First-principles data

As measured, Ga2O3 (C2/m) has a formation enthalpy of -1080 kJ/mol (298 K). Within r2SCAN, Ga2O3 (Pbcn) is found to have an E_form of -2.04 eV/atom.